DFT results

SrGa2Sb2 (R-3m), (10-11) surface, ending in Ga over Sb by r2SCAN+rVV10 → surface energy σ 0.7 J/m2
La5NiPb3 (P63/mcm), (10-10) surface, ending in Pb over La by DFT (r2SCAN) → surface energy σ 0.8 J/m2
rhombohedral La6SbO12(21-31) surface (R-3, #148), terminated by O over O and 2 O by DFT (r2SCAN) → surface energy σ 0.7 J/m2
LiBeP (P4/nmm), (100) surface, ending in LiBeP over LiBeP by DFT (r2SCAN) → surface energy σ 0.8 J/m2